First-principles data

Formula & Space group & Method & Result & experimental value \\
\hline
chalcopyrite MgGeAs2(100) deposited on zircon-type CaCrO4(110) & - & r2SCAN+rVV10 with HSE06 band edges & valence-band offset (MgGeAs2 minus CaCrO4) 2.45 eV; conduction-band offset (MgGeAs2 minus CaCrO4) 0.407 eV & - \\
CdSe/ZnTe interface on GaSb(001) & - & HSE06 + spin-orbit coupling & conduction-band offset (ZnTe minus CdSe) 1.35 eV; valence-band offset (CdSe minus ZnTe) -0.780 eV; computed bandgap of CdSe 1.39 eV; computed bandgap of ZnTe 1.96 eV & the interface of ZnTe with CdSe: conduction band offset = 1.35 eV (ZnTe's edge is the higher, film), valence band offset = 0.7 eV (ZnTe's edge is the higher, derived from conduction offset and gaps) \\
cubic zinc telluride (ZnTe) & F-43m, No. 216 & r²SCAN & net magnetization 0.00 μ_B/atom & - \\
NiAl(110) on C-ended W2C(110) (ζ-Fe2N structure) & - & r2SCAN+rVV10 & interfacial work of separation 2.83 J/m²; work of adhesion (limited to the metal's work of cohesion) 2.83 J/m²; Young–Dupré contact angle 65.3 degrees; interface distance d_int 1.63 Å & - \\